Computed values

HfTiSiGeO8 [I-4m2] by DFT (PBEsol) -> volume 11 Å^3/atom